Computed values

1. cubic BaSnO3 in Pm-3m, -0.5% uniaxial strain along [001]: PBE calculated band gap 0.38 eV; vs experimental value: unstrained BaSnO3 (perovskite, Pm-3m): band gap = 3.1 eV
2. NaCl-type mercury telluride: MACE-MPA-0 (machine-learned potential) bulk modulus 45 GPa; vs experimental value: HgTe (cubic ZnS type, F-43m): bulk modulus = 44 GPa (mean cation polyhedral modulus, equals crystal's by symmetry)